First-principles data

NbMoSi<sub>3</sub>C<sub>5</sub> [No. 160] by SevenNet-l3i5 (machine-learned potential) → single-crystal elastic constant C44 36.94 GPa, Poisson's ratio (Hill) 0.347, longitudinal acoustic velocity (polycrystalline average) 7.826 km/s, transverse sound velocity v<sub>t</sub> of the polycrystalline aggregate 3.788 km/s, Debye temperature from elastic constants 558.8 K